We ran r²SCAN on Tl2PbI4 [C2/m] and found that its cell volume per atom is 44 Å³ per atom.
We ran r²SCAN on BaRhAg2 [No. 160] and found that its room-temperature resistivity is 12 μΩ-cm.
We ran WC on LaYO3 [R-3] and found that its E_form is -3.6 eV atom⁻¹.
We ran SevenNet-l3i5 (machine-learned potential) on Ga4NP2As [No. 160] (remark: without LO-TO splitting) and found that its highest Γ-point phonon frequency is 457 cm^-1.
When omega-Nb (-1.5% uniaxial strain along [1-100]) is calculated with HSE06, the minimum optical phonon frequency ω_min at the Γ point (imaginary modes negative) is -165.0 cm^-1.
When Hf3NbRu2Zn2 [No. 107] is calculated with r²SCAN, the ρ is 11.78 g/cc, the ⟨dNN⟩ is 2.781 angstrom, the unit cell dimension a is 4.546 angstrom, the length of lattice vector c is 13.11 angstrom, the mean Hf–neighbor distance (8 nearest neighbors) is 2.808 angstrom and the mean Nb–neighbor distance (8 nearest neighbors) is 2.788 angstrom.
When HfPtGa [No. 194] is calculated with r²SCAN+SOC, the density of states within about 0.2 eV of the Fermi energy is 0.582 states/eV per atom.
When Rb6OTe2 [No. 225] is calculated with r²SCAN, the minimum optical phonon frequency ω_min at the Γ point (imaginary modes negative) is 29.44 cm^-1, the average high-frequency dielectric constant is 3.855, the n_avg (long-wavelength limit, mean over directions) is 1.963 and the Δn (ne − no) is 0.000.